{"compound": "La2Zn6Ge3", "space_group": "P-62m", "system": "(10-10) surface, 19.7 Å film", "method": "r²SCAN", "surface energy [J/m2]": 1.12}
{"compound": "LaCoAl(100) surface", "space_group": "P2₁/c", "system": "9.4 Å slab", "method": "SevenNet-l3i5 (machine-learned potential)", "surface energy [J/m2]": 0.76}
{"compound": "Ti₃Ir₂Ge₃(10-10) surface", "space_group": "P-62m", "system": "18.3 Å slab", "method": "LDA", "remark": "doubtful: it includes the strain energy of another functional's geometry", "surface energy [J/m2]": 2.32}
{"compound": "ZrAu2", "space_group": "I4/mmm", "system": "(100) surface, 5.3 Å film", "method": "LDA", "surface energy [J/m2]": 2.45}
{"compound": "La₄RhPd(101) surface", "space_group": "P4/mcc", "system": "7.1 Å slab", "method": "WC", "remark": "doubtful: it includes the strain energy of another functional's geometry", "surface energy [J/m2]": 1.05}
{"compound": "Hf5N4", "space_group": "I4/m", "system": "(100) surface, 14.2 Å film", "method": "PET-OMAD-S (machine-learned potential)", "surface energy [J/m2]": 2.10}
{"compound": "Mg₄ZnSe₅(11-20) surface", "space_group": "R3m", "system": "8.3 Å slab", "method": "N12-SX", "remark": "doubtful: it includes the strain energy of another functional's geometry", "surface energy [J/m2]": 0.44}
{"compound": "Ni₂GaGe₂(100) surface", "space_group": "Pmmn", "system": "4.0 Å slab", "method": "SevenNet-l3i5 (machine-learned potential)", "surface energy [J/m2]": 0.55}